{"compound": "mercury indium lead chloride HgIn2PbCl4", "space_group": "C2/m", "system": "(010)-oriented surface, slab thickness = 6.5 Å", "method": "PBEsol", "calculated direct gap Eg,dir [eV]": 1.425}
{"compound": "magnesium zinc telluride MgZn2Te3", "space_group": "Cmc21", "system": "(110)-oriented surface, slab thickness = 12.8 Å", "method": "HSE06", "electron affinity χ [eV]": 3.1}